Computed values

rhombohedral PbSnSeTe (R3m), (11-20)-oriented surface, d_slab = 6.6 Å / PBEsol / avg. NN distance rNN 2.797 Å / height difference between the highest and lowest nuclei in the film 4.485 Å / shortest interatomic distance 2.557 Å
Zr3Al, slab model of the (0001) surface, approximately 10 Å thick, with Hf on the outermost Zr sites / PBEsol / avg. NN distance rNN 2.969 Å / thickness excluding van der Waals radii 7.406 Å / distance from a substituent to the closest unsubstituted atom of the slab 2.969 Å